DFT results

At the HSE06 on r²SCAN geometries level, Mn substituting for Ge at the 30° Shockley partial in Ge (germanium) (Fd3̄m) (Burgers vector 1/6⟨112⟩, line along ⟨110⟩, glide plane (111), core structure: glide set, with its core atoms paired along the line, one defect per 16.1 Å of line) (remark: the same calculation in r2SCAN missed its lab check in Si; an electronic state is unsure) shows a binding energy to the dislocation (positive if they attract, Fermi level at mid-gap, charge -1 at the core and -2 in the bulk) of 0.96 eV and a binding energy to the dislocation (positive if they attract, charge -1) of 1.02 eV.